Crystal, Symmetry, System, experiment, Method, Remark, Magnetic moment [μB per atom]
tetragonal Mn4HgSeTe4, "I-4, no. 82", on the lattice of Cd4HgSeTe4, -, DFT-PBEsol, -, 2.00
tetragonal Ti3Rh2Pd, "P4/mmm, no. 123", -, -, DFT (LDA), -, 0.00
Ba2SrRuO6, I4/m, -1.5% biaxial strain in the (001) plane, -, r2SCAN+D3(BJ), not the ground state, 0.20
orthorhombic VIn3O4Cl4, "Fmm2, no. 42", -, -, LDA+U, -, 0.17
tetragonal MnCo2Pd, "P4mm, no. 99", -, -, DFT-PBEsol, -, 1.82
trigonal CaCo2O6, "P-31m, no. 162", +0.75% uniaxial strain along [11-20], -, DFT (r2SCAN), -, 0.44
tetragonal EuTi2Ir2, "I4/mmm, no. 139", -, -, PBEsol+U, -, 1.47
monoclinic Y2VFeO2Se4, "C2/m, no. 12", -, -, DFT (r2SCAN), doubtful: the cell isn't fully relaxed, 0.50
orthorhombic Mn3WB8, "Fmmm, no. 69", -, -, DFT (r2SCAN), -, 0.84
cubic CrCu3Se4, "P-43m, no. 215", -, -, hybrid DFT (HSE06), -, 0.13
trigonal Ca3Fe2PbO9, "P-3m1, no. 164", -, -, DFT-PBEsol, -, 0.39
AlB2-type MnB2, -, -0.75% uniaxial strain along [1-100], "unstrained MnB2 (AlB2 type, P6/mmm): saturation moment per atom 0.0633 μB", r2SCAN+SOC, -, 0.00
trigonal LiRuF6, "P312, no. 149", +1% biaxial strain in the (11-20) plane, -, r2SCAN+D3(BJ), -, 0.38
tetragonal Co3CuAl2, "P4mm, no. 99", -1.5% biaxial strain in the (001) plane, -, PBEsol+SOC, -, 0.40
monoclinic Co2Fe3, "C2/m, no. 12", +2.4% biaxial strain in the (001) plane, -, DFT (LDA), -, 2.23
CoAg4Sn, C2/m, -, -, GAM, -, 0.28
cubic FeGa, "Pm-3m, no. 221", -, -, DFT-PBEsol, -, 0.35
tetragonal MnRh2Al3, "P4/mmm, no. 123", +1% biaxial strain in the (110) plane, -, DFT (r2SCAN), -, 0.45
rhombohedral AgErS2, "R-3m, no. 166", on the lattice of KErS2, -, HSEsol, -, 0.75
Fe3Al, Fm-3m, -, saturation moment per atom 1.3 μB, DFT (LDA), -, 1.44
CaZrCo2, P4/mmm, on the lattice of CaZrIr2, -, HSE12, -, 0.46
orthorhombic CoNiAgIr, "Pmm2, no. 25", -1% uniaxial strain along [010], -, DFT-PBEsol, -, 0.63
tetragonal Co4Ni5, "I4/mmm, no. 139", -, -, DFT-PBEsol, -, 1.06
rhombohedral Zr2Cu3Si, "R-3m, no. 166", -, -, hybrid DFT (HSE06), -, 0.39